DFT results

Task: estimate the r2SCAN-L result for a Hᵢ⁰ center in AgBiW₂O₈ [I4̄] (24-atom cell).
Answer: total spin moment m_s of the cell 1 Bohr magnetons and largest local spin magnetic moment μ_spin 0.718 Bohr magnetons

Q: What does optB88-vdW give for a Cl(O) center (site 2 of 4) in monoclinic LaPO₄ (1 in 16)?
A: The total spin moment m_s of the cell is 1 Bohr magnetons and the largest local spin magnetic moment μ_spin is 0.249 Bohr magnetons.